With r2SCAN, we obtain for CsKCoH3 (Cmcm) a formation energy of -0.02 eV/atom.

Calculations on Fe2Ga (P63/mmc) with r2SCAN yield a formation energy of -0.03 eV/atom.

Calculations on Mn2FeCo (P4/mmm) with r2SCAN yield a formation energy of 0.00 eV/atom.

With r2SCAN, we obtain for CoTiN (P4/nmm) a formation energy of -1.21 eV/atom.

With r2SCAN+rVV10, we obtain for Li2Ca5As2S3 (R-3m) a formation energy of -1.82 eV/atom.

With r2SCAN+rVV10, we obtain for In2V2Te5 (P3m1) a formation energy of -0.48 eV/atom.

Calculations on AgMnSbO4F2 (P21/c) with r2SCAN+U+rVV10 yield a formation energy of -1.70 eV/atom.

With r2SCAN, we obtain for Li2BeO2 (Pmma) a formation energy of -2.35 eV/atom.

Calculations on CuAl2Sn2P5 (C2) with r2SCAN+rVV10 yield a formation energy of -0.35 eV/atom.

With r2SCAN+rVV10, we obtain for TiGeNbTe4 (R3m) a formation energy of -0.42 eV/atom.

With r2SCAN+U+rVV10, we obtain for Zn2Sn2O5 (P-1) (no spin) a formation energy of -1.69 eV/atom.

With r2SCAN, we obtain for V3O7 (trivanadium heptoxide) (I4/mmm) a formation energy of -2.53 eV/atom. In the lab, V3O7 (C2/c) shows a formation enthalpy of -2327.9 kJ/mol (298 K).

With r2SCAN, we obtain for ZnSc2O4 (Fd-3m) a formation energy of -3.18 eV/atom.

With r2SCAN+rVV10, we obtain for PbSnSe2 (R-3m) a formation energy of -0.55 eV/atom.

Calculations on NiCo2S4 (Fd-3m) with r2SCAN yield a formation energy of -0.54 eV/atom.

With r2SCAN, we obtain for U3N5 (P21/c) a formation energy of -1.66 eV/atom.